Computed values

SnS [No. 186], at 1.5 GPa | WC+SOC (remark: doubtful: it includes the strain energy of another functional's geometry) | enthalpy relative to the rocksalt structure: 212.5 meV/atom